{"compound": "B20 ruthenium monosilicide", "method": "a model fitted to full electron-phonon transport (PBEsol, on bands fitted to HSE06's, with spin-orbit coupling)", "optimized power factor S²σ for electron doping (directional mean, model calibrated on full matrix elements) [μW/(cm K²)]": 36}
{"compound": "VCoAs", "space_group": "Pnma", "method": "r²SCAN", "V/N [Å3/atom]": 12.9}
{"compound": "YC", "space_group": "Fm-3m", "method": "r²SCAN", "mean linear thermal expansion coefficient at room temperature within the full quasi-harmonic approximation (r2SCAN) [ppm/°C]": 8.1, "proportion of the positive part of the thermal expansion coefficient α at room temperature cancelled by phonons with Grüneisen parameter γ < 0, from the r2SCAN functional [%]": 0.00}
{"compound": "MgHgZn2S4", "space_group": "I-42m", "system": "wavelength: 355, thickness: 2000, diameter: 50, bias: 3, gap: HSE06, bands: semilocal, hole mobility: 130", "method": "AMSET (on r2SCAN's bands)", "remark": "with an input set by hand", "electron mobility in the photodiode [cm² V⁻¹ s⁻¹]": 133.9}
{"compound": "BaY₂Se₃", "space_group": "P3̄m1", "method": "r²SCAN", "net magnetization [μB per atom]": 0.00}
{"compound": "MgAg₆Sn", "space_group": "P4/mmm", "method": "PBEsol", "net magnetization [μB per atom]": 0.00}
{"compound": "Ge₂Sb₂Se₅", "space_group": "P3̄m1", "method": "HSE06 with spin-orbit coupling", "theoretical band-gap energy [eV]": 0.39}
{"compound": "ZnInAlSe₄", "space_group": "I4̄", "method": "r²SCAN", "E_form [eV per atom]": -0.88}
{"compound": "BaCaZr₂O₆", "space_group": "I4mm", "method": "r2SCAN+rVV10", "E_form [eV per atom]": -3.57}
{"compound": "SrPd", "space_group": "Cmcm", "method": "isotropic Eliashberg theory in r2SCAN", "isotropic Eliashberg T_c (r2SCAN, SOC-corrected where applicable) [K]": 0.0}
{"compound": "CdAsP", "space_group": "I2₁2₁2₁", "method": "r²SCAN", "electronic dielectric permittivity ε_el (r2SCAN meta-GGA)": 11.00}
{"compound": "CuBeGaSe₃", "space_group": "I4̄2d", "method": "r2SCAN+rVV10", "volumetric mass density [g cm⁻³]": 5.26, "decomposition energy (negative if stable) [meV atom⁻¹]": 24, "E_coh [eV per atom]": 3.86}